formula	symmetry	case	method	remark	result
CoAl7	No. 10	Ge incorporated on the Al sublattice (site 2 of 5), Ge doping level: 14.3%	r2SCAN	-	N(E) within ~0.4 eV of E_F 0.398 states/eV per atom
Mg6Ga5N	R-3c	neutral Ga-on-Mg antisite, 24-atom cell	GAM	-	N(E) within ~0.4 eV of E_F 0.310 states/eV per atom
MgAg2Sn	P4/mmm	neutral C interstitial, 32-atom cell	HSE12s	-	N(E) within ~0.4 eV of E_F 0.273 states/eV per atom
La4Ir3Cu	No. 25	neutral Ir vacancy (site 1 of 3), vs. pure elements, 32 atoms/cell	PBEsol	-	energy of formation 0.83 eV
monoclinic gallium(III) sulfide	-	Te incorporated on the S sublattice (site 2 of 3), 1/18 substitution	r2SCAN	-	substitution energy 1.09 eV
BaMgAgGa (11-20)	No. 160	film thickness 4.7 Å	HSE06	doubtful: it includes the strain energy of another functional's geometry	surface energy σ 0.61 J m-2
Cr3W3B8	No. 2	-	MACE-MPA-0 (machine-learned potential)	-	G_H 178.5 GPa; Young's modulus (Voigt–Reuss–Hill average) 444.1 GPa; highest Γ-point phonon frequency of the simulation cell 826.9 1/cm; Cr3B4–W3B4 mixing energy (Immm endmembers as reference) 26.21 meV atom⁻¹; Poisson's ratio (Hill) 0.244; aggregate compressional wave velocity V_P 7.068 km/s
AuCu6Ga	P-6m2	neutral Cu vacancy (site 1 of 2), 24-atom cell	r2SCAN	-	average outward breathing displacement of the defect's nearest neighbours -0.019 Å; displacement d_max of the most displaced host atom 0.085 Å
ScGa3Al2N6	No. 115	neutral O interstitial, 48 atoms/cell	DD-r2SCANH	-	calculated width of the largest electronic gap close to E_F 4.327 eV; calculated occupied-unoccupied gap 4.327 eV
Sc3Hf2N4	No. 12	-	PET-OMAD-S (machine-learned potential)	without LO-TO splitting	highest Γ-point phonon frequency 577 1/cm
TaCo2P2	No. 164	As incorporated on the P sublattice, 1/12 substitution	r2SCAN	-	a-axis length 3.601 Å; c-axis lattice parameter 5.831 Å; mean dopant–neighbour distance over the 4 closest atoms 2.246 Å; atomic volume change ΔΩ/Ω_0 1.083 %
RbZnI3	C2/m	(001) surface, 17.5 Å film	HSE06	-	mean NN distance 2.836 Å; film thickness t from the outermost nuclear positions 14.96 Å; shortest interatomic distance 2.563 Å